magnesium antimonate (001) (P4_2/mnm) with a titanium nitride (100) (Fm-3m) overlayer
functional: r2SCAN+rVV10
minimum atom–atom distance between film and substrate: 1.71 Å
interface dipole barrier: -2.18 eV